crystal	symmetry	functional	remark	volume per atom [Å^3/atom]
AlIrMo	Imma, orthorhombic	PET-OMat-S (machine-learned potential)	-	14.9
Al2Ga2In2PN5	C2, monoclinic	r2SCAN meta-GGA	-	13.6
InAl3GaBP6	Cm, monoclinic	PET-MAD-S 1.6+D3(BJ) (machine-learned potential)	-	19.5
TaScO4	P2_1, monoclinic	r2SCAN meta-GGA	-	10.9
Sc2Se3	P2_1/m, monoclinic	DFT (PBEsol)	-	23.7
ordered MoTa1.5Nb0.5AlC3	Pm, monoclinic	DFT (PBEsol)	-	11.5
CuGa2Te4	I-42m	PET-OMAD-S (machine-learned potential)	-	28.1
Al3Ag3WTi	Pmmm, orthorhombic	DFT (PBEsol)	-	15.9
HfPd2Au	P4/mmm	r2SCAN meta-GGA	-	17.0
NbSe4	P4/mcc, tetragonal	DFT (PBEsol)	-	22.0
Co3TaSc2	P4/mmm, tetragonal	optPBE-vdW	-	15.2
ZnNb4Si	P4/mcc, tetragonal	DFT (PBEsol)	-	16.1
ordered In0.8Ga0.2As0.6Sb0.4	Cm, monoclinic	PET-OMAD-S+D3(BJ) (machine-learned potential)	-	28.4
RuMnCaP2	F222, orthorhombic	PET-OMat-S (machine-learned potential)	-	15.7
Pd2Ga2Al	P-3m1	PET-OMat-S (machine-learned potential)	-	16.7
Au2SnBi2	P21/m	DFT (PBEsol)	-	26.0
CuCa2Sb	I4/mmm, tetragonal	HSE06 hybrid DFT	-	25.9
Ga2Cu6Ti3Ta	Cm, monoclinic	DFT (PBEsol)	doubtful: it relaxed to a cell whose proportions differ from the given one's by over 8%	13.7
Mg2CdTe3	Cc	DFT (PBEsol)	-	33.6
Al2Fe6B	P-62m, hexagonal	r2SCAN meta-GGA	-	11.5
Nb4Co5NiAl2	Amm2	MACE-MPA-0 (machine-learned potential)	-	13.2
BiY2SbO6	R3, rhombohedral	MACE-MPA-0+D3(BJ) (machine-learned potential)	-	16.4
Al3AgMn2	P4/mmm, tetragonal	r2SCAN meta-GGA	-	14.3
VNiO4	C2/m, monoclinic	r2SCAN meta-GGA	doubtful	10.9